- hexagonal RuGe2Al6 [P-62m]: PBEsol formation energy -0.2 eV/atom
- cubic VMo3 [Fm-3m]: PBEsol+SOC mean atomic volume 15 Å³/atom
- cubic Ba3PtN [Pm-3m]: vdW-DF-cx (remark: doubtful: it includes the strain energy of another functional's geometry) formation energy -0.5 eV/atom
- tetragonal SrAgO2 [P4/mmm], [001] axis strained uniaxially by -0.8%: r²SCAN calculated energy band gap 0.0 eV
- trigonal AlPSiS [P3m1]: rVV10 (remark: without LO-TO splitting) top zone-centre optical mode 509 cm⁻¹
- cubic AuInSn [F-43m]: LAK formation energy -0.1 eV/atom
- tetragonal Hf2Mo [I4/mmm]: HSE06 D(E) averaged from about 0.2 eV below to about 0.2 eV above EF 0.905 states/eV per atom, average Fermi velocity 3.906 10⁵ m/s
- hexagonal TiClI3 [P6_3mc], at p = 3 GPa: HSE06+D3 lowest zone-centre optic mode frequency (negative when imaginary) 10.78 cm⁻¹
- tetragonal LaRhAl4Si2 [P4/mmm]: r²SCAN formation energy -0.7 eV/atom
- trigonal HfPbSe3Te [P3m1], under biaxial strain of +0.8% in the (0001) plane: SCAN+rVV10 mean atomic volume 28 Å³/atom
- tetragonal Hf3Si2 [P4/mbm], under biaxial strain of -3% in the (110) plane: HSE06 D(E) averaged from about 0.2 eV below to about 0.2 eV above EF 0.513 states/eV per atom, strain energy per atom 31.48 meV/atom, mean in-plane normal stress in the tension-positive convention -9.474 GPa
- tetragonal Mg2AgInTe4 [I-42m]: LDA CBM effective mass 0.10 m0
- BaPd2Pt2Ag [Imm2]: PBEsol (remark: without LO-TO splitting) top zone-centre optical mode 231 cm⁻¹
- Cu2ZnSiS4 [Pmn21], +2.25% uniaxial strain along [001], other dimensions held: PET-MAD-S 1.6 (machine-learned potential) strain energy per atom 4.539 meV/atom, uniaxial stress (+ tensile, − compressive) 3.538 GPa
- tetragonal SiC [P4_2/mnm], [100] axis strained uniaxially by -3%: PBE0 calculated energy band gap 3.7 eV [observed: unstrained SiC (hexagonal, P63mc): band gap = 3.26 eV]
- orthorhombic SnSi7 [Pmm2], at p = 0.5 GPa: PBEsol (remark: without LO-TO splitting) top zone-centre optical mode 499 cm⁻¹
- tetragonal Ir2InGa [P4/mmm]: r²SCAN formation energy -0.3 eV/atom
- tetragonal K2NaLuF6 [I4/m]: SevenNet-0+D3(BJ) (machine-learned potential) formation energy -3.4 eV/atom
- monoclinic Sr2CN2ClBr [Cm]: r²SCAN mean atomic volume 22 Å³/atom
- orthorhombic Pb2GeSeTe2 [Imm2]: r²SCAN formation energy -0.4 eV/atom
- BaCa3Se4 [P63/mmc]: r2SCAN+D4 (remark: doubtful: it includes the strain energy of another functional's geometry) formation energy -2.3 eV/atom
- rhombohedral AuGeAs [R3m], same cell size and shape as AuSiAs: HLE16 calculated energy band gap 1.3 eV
- monoclinic Al2GaPO7 [Cm]: BEEF-vdW shear modulus (VRH average) 73.52 GPa, E_VRH 191.4 GPa, Γ-point frequency of the computational cell's topmost phonon branch 1125 cm⁻¹, energy of mixing ΔE_mix (reference states: Al3PO7 and Ga3PO7, both in space group R3m) 2.549 meV/atom, isotropic Poisson ratio (VRH) 0.301, polycrystalline longitudinal sound velocity 8.334 km s⁻¹
- Cu2CdGeSSe3 [Cm]: LAK (remark: doubtful: it includes the strain energy of another functional's geometry) formation energy -0.5 eV/atom
- cubic CuNbF6 [Fm-3m]: PBEsol isotropic Poisson ratio (VRH) 0.430, polycrystalline longitudinal sound velocity 4.310 km s⁻¹, transverse wave speed cT in a polycrystalline solid 1.511 km s⁻¹, θD from elastic constants 200.3 K
- monoclinic Ge2SnSi5 [Cm]: r²SCAN mean interatomic distance between silicon and its 4 nearest neighbouring atoms 2.419 Å, mean interatomic distance between tin and its 4 nearest neighbouring atoms 2.566 Å
- triclinic AgTeO [P1], under biaxial strain of -2% in the (001) plane: PBEsol strain energy per atom 2.025 meV/atom, mean in-plane normal stress in the tension-positive convention -0.845 GPa
- cubic Ba2RhVO6 [Fm-3m]: r²SCAN (remark: without LO-TO splitting) top zone-centre optical mode 705 cm⁻¹
- tetragonal VZrTa2Ge2 [I4mm]: HSE12s calculated energy band gap 0.0 eV
- orthorhombic Ti2Rh4SiGe [Cmmm], (001)-plane biaxial strain: +1.5%, cell clamped out of plane: HSE06 calculated energy band gap 0.0 eV
- rhombohedral Sn3Ge2SiN8 [R3m], at p = 6 GPa: r²SCAN (remark: without LO-TO splitting) top zone-centre optical mode 836 cm⁻¹
- cubic NaAg3TiS4 [P-43m]: r²SCAN mean atomic volume 24 Å³/atom